1. KV3O8 in P21/m, (10-1) surface: r2SCAN+rVV10 surface energy σ 0.5 J/m²
2. Heusler GaZrNi2 (311) in Fm-3m, spin polarization neglected: r2SCAN+rVV10 surface energy σ 2.3 J/m²
3. Ga3Fe7 (10-17) in R-3m: DFT (r2SCAN) surface energy σ 1.8 J/m²
4. Mo2Ta (105) in I4/mmm: r2SCAN+rVV10 surface energy σ 3.8 J/m²